Computed values

r²SCAN predicts that interstitial B in diamond cubic Si (space group Fd-3m) (charge +1) (remark: such values missed their lab check; one k-point can split like atoms by about 0.3 eV; the frozen core may make Si's shifts 10 to 20% too large) has an initial-state Si 2p binding-energy shift from the perfect crystal (mean over 3 atoms 4.6 Å from the defect's centre) of 0.23 eV. r²SCAN predicts that C at an interstitial site (Cᵢ) in low quartz (silicon dioxide) (charge -2) (remark: such values missed their lab check; the frozen core may make Si's shifts 10 to 20% too large) has an initial-state Si 2p binding-energy shift from the perfect crystal (one atom 2.2 Å from the defect's centre, the 3rd highest in value of 3 sorts there) of -2.96 eV, an initial-state Si 2p binding-energy shift from the perfect crystal (one atom 2.2 Å from the defect's centre, the 2nd highest in value of 3 sorts there) of -2.90 eV, an initial-state Si 2p binding-energy shift from the perfect crystal (one atom 2.2 Å from the defect's centre, the highest in value of 3 sorts there) of -2.25 eV and an initial-state Si 2p binding-energy shift from the perfect crystal (one atom 3.4 Å from the defect's centre) of -1.72 eV.